First-principles data

With LDA, we obtain for RbKAuBi in P21/m a heat of formation of -0.43 eV atom⁻¹. Calculations on MgHgIrCu3 in R3m with GGA-PBEsol yield an electronic density of states near the Fermi level (within about 0.4 eV) of 0.442 states/eV per atom, a highest Γ-point phonon frequency of the simulation cell of 318.9 1/cm and a mixing energy relative to Mg2IrCu3 and Hg2IrCu3 in the R-3m structure of -41.15 meV atom⁻¹. Calculations on Ba2Zn3Ga in Pmm2 with optB88-vdW yield an electronic density of states near the Fermi level (within about 0.2 eV) of 0.877 states/eV per atom. With GGA-PBEsol, we obtain for Cs4BaSr3Bi4 in I-42m (+0.8% biaxial strain in the (001) plane) an average volume per atom of 49.9 Å3/atom. With optB88-vdW, we obtain for LaYCuGe in Amm2 (remark: doubtful: it includes the strain energy of another functional's geometry) a heat of formation of -0.54 eV atom⁻¹. With SOGGA11, we obtain for ordered ZnS0.6Te0.4 in C2 an average volume per atom of 23.4 Å3/atom. With r²SCAN, we obtain for BaCu2In in R-3m an average volume per atom of 25.2 Å3/atom. Calculations on MgOsO4 in Pnc2 with HSE06 (remark: doubtful) yield a calculated direct band gap of 1.070 eV. Calculations on TeSe3O8 in Ama2 with r2SCAN+D3(BJ) yield a CBM effective mass of 0.70 mₑ. Calculations on Al4BiSb3 in I4mm with v2-sregTM yield an electronic density of states near the Fermi level (within about 0.2 eV) of 0.191 states/eV per atom. Calculations on LuZnPO in R-3m (-1.6% uniaxial strain along [1-100]) with MACE-MPA-0 (machine-learned potential) yield a strain energy per atom of 1.956 meV atom⁻¹ and a uniaxial stress (tension positive) of -2.451 GPa. Calculations on Mg2Au4SeS7 in P1 with HSE06 yield a calculated electronic band gap of 1.35 eV.